Computed values

Task: estimate the r²SCAN+rVV10 result for Ca5PuTe6 (C2/m).
Answer: absolute local spin moment on Pu including SOC 5.21 μ_B and total spin moment M_spin with spin–orbit coupling (SOC) 5.66 μB per formula unit

Task: estimate the r²SCAN+U result for VZr2Ba3O9 (C2/m, no. 12).
Answer: volume per atom 14.0 Å3/atom

Task: estimate the DFT (r2SCAN) result for Ir2CrW (I4/mmm, no. 139).
Answer: volume per atom 14.2 Å3/atom

Q: What does r²SCAN shifted to the HSE06 gap give for half-Heusler LiAlSn (F-43m)?
A: The direct optical absorption coefficient α at λ = 589 nm is 59 per μm and the limiting efficiency of a 0.5-micrometre-thick solar cell based on the direct absorption spectrum is 3.6 %.

Task: estimate the r²SCAN+rVV10 result for Bi5La (Cmmm, no. 65).
Answer: CIELAB lightness L* 87, CIELAB red-green coordinate a* 0.00, b* 1 and CIELAB chroma 1

Task: estimate the DFT (r2SCAN) result for AlGa10Mg6 (P-31m, no. 162).
Answer: R at λ = 450 nm 85 %, R at λ = 550 nm 85 %, R at λ = 633 nm 85 % and R at λ = 650 nm 85 %

Q: What does DFT (r2SCAN) give for AlCr6V5 (Immm, no. 71)?
A: The average Bader charge of V is 0.44 e, the average Bader charge of Cr is -0.42 e and the average Bader charge of Al is 0.34 e.

Q: What does DFT (r2SCAN) give for BiAl2Pd9 (P4/mmm, no. 123)?
A: The V_zz at the Al nucleus is -0.10 ×10²¹ V/m², the EFG asymmetry parameter η at the Al site is 0.00, the Al quadrupolar coupling constant C_Q (absolute value) is 0.354 MHz, the highest Al NQR frequency is 0.106 MHz, the V_zz at the Bi nucleus is 12.5 ×10²¹ V/m² and the EFG asymmetry parameter η at the Bi site is 0.00.

Task: estimate the r²SCAN+rVV10 result for Tc2EuO8 (P-3m1, no. 164).
Answer: average Bader charge of Eu 1.95 e, average Bader charge of Tc 2.59 e and average Bader charge of O -0.89 e

Task: estimate the DFT (r2SCAN) result for Ni5As (Cmmm, no. 65).
Answer: CIELAB lightness L* 85, CIELAB red-green coordinate a* -1, b* 3 and CIELAB chroma 4

Task: estimate the DFT (r2SCAN) result for CaCu2Sb2 (I4/mmm).
Answer: D(E_F) 0.42 per eV per atom

Task: estimate the r²SCAN+rVV10 result for K3SbSe4 (R3c, no. 161).
Answer: occupied Se 4p band centre relative to the VBM -1.26 eV

Task: estimate the r²SCAN+U shifted to the HSE06 gap result for MnCa2O4 (Pbam, no. 55).
Answer: long-wavelength refractive index 2.16, high-frequency relative permittivity 4.65, refractive index at 589 nm 2.27, long-wavelength birefringence 0.177, birefringence Δn at 589 nm 0.237 and reciprocal dispersive power 13

Q: What does DFT (r2SCAN) give for In2ZnPt2PdTi3 (Amm2, no. 38)?
A: The maximum spin moment within an atomic sphere is 0.53 μ_B.

Q: What does r²SCAN+U give for Rb2Cr2O9As2 (Pnma, no. 62)?
A: The theoretical minimum direct energy gap is 2.38 eV.

Q: What does DFT (r2SCAN) give for RbSeF6 (R-3m, no. 166)?
A: The E(VB) − E(VB−1) in the spin channel of the valence-band maximum is 0.00 eV.